Computed values

Calculations on the etch step (*O)3Si(NH2) + HF(g) + NH3(g) → (*O)2SiF(NH2) + *OH + NH3(g) (HF breaking the Si-O back bond, with NH3 as the proton's relay) on α-cristobalite SiO2(101) with 4.9 NH2 per nm² (simulation box with 1.63 nm² in-plane area) with RPBE//r²SCAN+rVV10 (remark: not checked against measurements; a better way to the gas may need less; the surface is metastable, as it has a lower form) yield a desorption energy of the gaseous product of -0.20 eV.